{"formula": "ordered Hf0.4Ti0.6N", "sg": "C2/m", "case": "+1.5% [001] uniaxial strain", "xc": "PBE", "electronic density of states near the Fermi level (within about 0.2 eV) [states/eV per atom]": 0.404, "strain energy E_s [meV/atom]": 2.507, "uniaxial stress σ (positive in tension) [GPa]": 5.156}
{"formula": "D022 Ga3Ta", "case": "ε_biax = +2% in the (001) plane, all other strains zero", "xc": "PBE", "electronic density of states near the Fermi level (within about 0.2 eV) [states/eV per atom]": 0.235, "strain energy E_s [meV/atom]": 12.19, "mean in-plane stress (negative in compression) [GPa]": 5.599}